Calculated properties

At the r2SCAN level, Cu2Sb3(11-20) surface in No. 167 (14.0 Å film) (remark: doubtful: this method may have relaxed the cell to another structure than the given one) shows a work function Φ of 4.8 eV. According to HSE12s, the (110) surface of ZrTaIr2 in P4/mmm (6.3 Å film) has a work function Φ of 4.1 eV. According to PBEsol, Pt2Rh7(0001) surface in No. 162 (13.2 Å film) has a work function Φ of 5.3 eV. At the HISS+SOC level, a (100) film of BaPdSn3 (about 10 Å thick, with Au for the outermost Pd) shows a work function Φ of 3.8 eV.